Simulation summary

Q: What does r2SCAN+rVV10 give for R-3c Ti2O3(11-20)/Fm-3m MgO(100)?
A: The shortest distance across is 1.99 Å and the interface dipole is 1.81 eV.

Task: estimate the r2SCAN+rVV10 with HSE06 band edges result for Fm-3m NaCl(110) on Pnma SnS(100).
Answer: valence offset (film less substrate) -2.76 eV and conduction offset (film less substrate) 2.70 eV

Q: What does r2SCAN+rVV10 give for P-3m1 SiTe2(10-10)/Fm-3m LiH(100)?
A: The shortest distance across is 3.18 Å and the interface dipole is 0.108 eV.

Task: estimate the r2SCAN+rVV10 result for Pnma MoO3(100)/R3m MoS2(0001).
Answer: work of separation 0.249 J/m², shortest distance across 3.06 Å and interface dipole 1.41 eV

Task: estimate the r2SCAN+rVV10 with HSE06 band edges result for a P63/mcm Ti5Si3(10-10) contact to P21/m ZrS3(001) (remark: this method failed a lab check: a barrier's change between two metals on one substrate).
Answer: electron barrier 0.0929 eV and hole barrier 1.87 eV

Task: estimate the r2SCAN+rVV10 with HSE06 band edges result for P-3m1 MgCl2(0001) on a P-3m1 Hf2N2S(0001) substrate.
Answer: valence offset (film less substrate) -3.87 eV and conduction offset (film less substrate) 1.38 eV

Task: estimate the DFT-r2SCAN result for Mg2Pd2Si (space group C2/c).
Answer: density 5.74 g/cm³, energy above competing phases 32 meV/atom, cohesive energy 3.87 eV/atom and states at Fermi level 0.31 per eV per atom

Q: What does DFT-r2SCAN give for BiMg2InO6 (space group R3)?
A: The formation energy is -2.0 eV per atom.

Q: What does r2SCAN+rVV10 give for R-3m Y2C(0001) on Pnnm Zr2Se(010)?
A: The work of separation is 2.22 J/m², the shortest distance across is 2.95 Å and the contact potential is 0.250 eV.

Task: estimate the r2SCAN+rVV10 with HSE06 band edges result for F-43m ZnS(110) on R-3c TeO3(01-12).
Answer: valence offset (film less substrate) 2.10 eV and conduction offset (film less substrate) 2.35 eV

Task: estimate the r2SCAN+rVV10 with HSE06 band edges result for Fd-3m Si(110) on Pm-3m LaAlO3(110), fit 2.
Answer: valence offset (film less substrate) 4.24 eV and conduction offset (film less substrate) 0.488 eV
In the lab, the interface of LaAlO3 with Si shows a conduction band offset of 2.4 eV (LaAlO3's edge is the higher). In the lab, the interface of Si with LaAlO3 shows a valence band offset of 3.2 eV (Si's edge is the higher, film, XPS).

Task: estimate the r2SCAN+rVV10 result for Pnnm CaCl2(010)/Imma SiB3(010).
Answer: work of separation 0.743 J/m², shortest distance across 1.98 Å and interface dipole -1.00 eV

Task: estimate the r2SCAN+rVV10 result for GeSi4C5 (space group Cmc21).
Answer: magnetic moment 0.0 μB per atom

Task: estimate the r2SCAN+rVV10 with HSE06 band edges result for a Pmmn RuB2(110) contact to Pnma MoO3(100) (remark: this method failed a lab check: a barrier's change between two metals on one substrate).
Answer: electron barrier 0.199 eV and hole barrier 3.00 eV

Q: What does r2SCAN+rVV10 with HSE06 band edges give for a P-6m2 NbN(10-10) contact to F-43m GaN(100) (remark: this method failed a lab check: a barrier's change between two metals on one substrate)?
A: The electron barrier is 2.33 eV and the hole barrier is 0.672 eV.

Task: estimate the r2SCAN+rVV10 result for Fm-3m Al(111) on P4/nmm LaOBr(001), fit 2 (remark: this method failed a lab check: work of separation).
Answer: work of separation 0.254 J/m²

Q: What does r2SCAN+rVV10 with HSE06 band edges give for Fm-3m NaCl(100) on P-4m2 AlGaAs2(112) [zincblende (110)], fit 3?
A: The valence offset (film less substrate) is -3.84 eV and the conduction offset (film less substrate) is 1.09 eV.

Q: What does r2SCAN+rVV10 give for R-3 CaPdF6(10-11) on P43212 ZnP2(001)?
A: The work of separation is 1.51 J/m², the shortest distance across is 1.59 Å and the interface dipole is 1.67 eV.

Task: estimate the r2SCAN+rVV10 with HSE06 band edges result for a Fm-3m LaMg3(100) contact to P63/mmc BN(0001), fit 2 (remark: this method failed a lab check: a barrier's change between two metals on one substrate).
Answer: electron barrier 1.12 eV and hole barrier 4.40 eV

Task: estimate the DFT-r2SCAN result for the (110) face of Zr2W3Si (space group P4332).
Answer: surface energy 2.4 J/m²

Task: estimate the r2SCAN+rVV10 result for Cmce Ga(111)/F-43m BeSe(110) (remark: this method failed a lab check: work of separation).
Answer: work of separation 0.540 J/m²

Task: estimate the HSE06+SOC result for Hg0.4375Zn0.5625Te/Hg0.375Cd0.625Se0.625Te0.375 on CdTe(110).
Answer: electron barrier from the first layer into the second -0.530 eV, hole barrier from the first layer into the second 0.302 eV, calculated first layer's gap 0.485 eV and calculated second layer's gap 0.258 eV

Q: What does r2SCAN+rVV10 give for Cu3Au(111) on TaN-ended Ta2N(−12−11) (ε-Fe2N structure)?
A: The work of separation is 3.14 J/m², the work of adhesion (at most twice the metal's surface energy) is 3.14 J/m², the contact angle is 21.8 degrees and the spacing is 2.14 Å.

Task: estimate the r2SCAN+rVV10 with HSE06 band edges result for a P63/mmc MnSb(10-10) contact to Fm-3m NaBr(100), fit 2 (remark: this method failed a lab check: a barrier's change between two metals on one substrate).
Answer: electron barrier 2.94 eV and hole barrier 2.40 eV

Q: What does r2SCAN with HSE06 band edges give for NbPt on amorphous HfSiO4 (remark: a learned potential made the glass; doubtful)?
A: The hole barrier is 4.54 eV.

Q: What does DFT-r2SCAN give for BeSnN2 (space group Pna21)?
A: The density is 5.89 g/cm³, the energy above competing phases is 57 meV/atom and the cohesive energy is 4.59 eV/atom.

Task: estimate the r2SCAN+rVV10 with HSE06 band edges result for Fm-3m NaBr(100) on a C2/c Li3TaO4(001) substrate.
Answer: valence offset (film less substrate) 0.983 eV and conduction offset (film less substrate) 0.163 eV

Q: What does r2SCAN+rVV10 give for Pna21 ZnSiN2(010)/P-43m Cu3TaS4(110)?
A: The work of separation is 0.877 J/m², the shortest distance across is 1.89 Å and the interface dipole is 0.394 eV.

Task: estimate the DFT-r2SCAN result for the (20-21) surface of Pa2HfSiN2 (space group P63/mmc).
Answer: surface energy 1.6 J/m²

Task: estimate the DFT-r2SCAN result for W2ReC3 (space group P-6m2).
Answer: mass that the first step takes up as Ni 3.3 %

Task: estimate the r2SCAN+rVV10 with HSE06 band edges result for F-43m AlAs(110) on a Cmcm InI(010) substrate.
Answer: valence offset (film less substrate) -0.243 eV and conduction offset (film less substrate) 0.321 eV

Task: estimate the r2SCAN+rVV10 result for Fm-3m NaI(100)/Pnma BaSi2O5(100).
Answer: work of separation 0.394 J/m², shortest distance across 2.34 Å and interface dipole 2.62 eV